First-principles data

formula, symmetry, method, net spin moment (with spin-orbit coupling) [μB per formula unit]
Hf4Fe5Al, P4/mmm, DFT-r2SCAN, 2.49